HSE run on Si(001)–SiO2 interface model 3, O atom (bonded to 2 Si at 1.61 to 1.66 Å with an angle of 133°; 5.2 Å from the defect's centre; 1.6 Å into the amorphous SiO2 from the interface) at a regular Si-Si bond with added F (charge -1; 0.4 Å into the Si from the interface) in a stack (remark: one small model of the interface; the passivant doesn't stay bonded at the defect; the named bond stays whole, and another breaks) finished: ground-state IAO charge of O = -0.91 e
HSE run on HfO2/SiO2 on Si(001) (model 2), O atom (bonded to 2 Si at 1.62 to 1.64 Å with an angle of 142°; 0.2 Å into the amorphous HfO2 from the SiO2/HfO2 interface nearest the channel's lower face) in a stack (remark: one small model of the interface) finished: ground-state IAO charge of O = -0.93 e
HSE run on a-HfO2 on a-SiO2, O atom (bonded to 3 Hf at 2.03 to 2.11 Å; 5.2 Å into the amorphous HfO2 from the interface) in a stack (remark: one small model of the interface) finished: ground-state IAO charge of O = -0.76 e
HSE run on amorphous SiO2 on amorphous InGaZnO4, O atom (bonded to 2 Si at 1.59 to 1.63 Å with an angle of 158°; 2.9 Å from the defect's centre; 1.8 Å into the amorphous SiO2 from the interface) at an O vacancy with added Cl (charge +1; 0.6 Å into the amorphous InGaZnO4 from the interface) in a stack (remark: one small model of the interface; includes a wider rearrangement of the stack) finished: ground-state IAO charge of O = -0.90 e
HSE run on SiO2 on the (001) surface of Si0.75Ge0.25 constrained in plane to the silicon lattice, O atom (bonded to 1 H at 0.96 Å and 1 Si at 1.61 Å with an angle of 121°; 5.3 Å into the amorphous SiO2 from the interface) in a stack (remark: one small model of the interface; the alloy is an ordered stand-in) finished: ground-state IAO charge of O = -0.86 e